## sulvanite-type Cu₃NbS₄, temperature: 600, bands: hse06, carriers: electrons, doping: 21
AMSET (r2SCAN's bands fitted to HSE06's, with spin-orbit coupling) results
Seebeck coefficient at 600 K and an electron concentration of 10²¹ cm⁻³ (AMSET): -125 μV/K
peak n-type thermoelectric power factor S²σ at 600 K from AMSET: 44.6 μW/(cm K²)
maximum n-type thermoelectric figure of merit at 600 K for an assumed κ_L: 1.50